DFT results

Calculations on a Sb₂Te₃/MoTeS van der Waals heterostructure with HSE06 with r²SCAN's spin-orbit shift yield a calculated band gap Eg of MoTeS of 1.49 eV and a calculated band gap Eg of Sb₂Te₃ of 0.718 eV. Calculations on a MgBr₂/HfSe₂ van der Waals heterostructure with HSE06 with r²SCAN's spin-orbit shift yield a calculated band gap Eg of HfSe₂ of 1.13 eV and a calculated band gap Eg of MgBr₂ of 5.90 eV. With HSE06 with r²SCAN's spin-orbit shift, we obtain for a CaI₂/WS₂ van der Waals heterostructure a calculated band gap Eg of WS₂ of 2.04 eV and a calculated band gap Eg of CaI₂ of 4.65 eV. Calculations on a SrFI/arsenene van der Waals heterostructure with HSE06 with r²SCAN's spin-orbit shift yield a calculated band gap Eg of arsenene of 2.12 eV and a calculated band gap Eg of SrFI of 5.42 eV.